DFT results

rhombohedral Ge4Te3S(10-14) surface (space group No. 160)
functional: r2SCAN+rVV10
surface formation energy: 0.3 J/m²

orthorhombic NiCoIr2O6 (space group No. 31)
functional: r2SCAN+U
formation enthalpy: -1.1 eV/atom

zinc-blende TlSb
functional: r2SCAN+rVV10
formation enthalpy: 0.1 eV/atom

monoclinic La3Zr5Ta2 (space group No. 10)
functional: r²SCAN
formation enthalpy: 0.2 eV/atom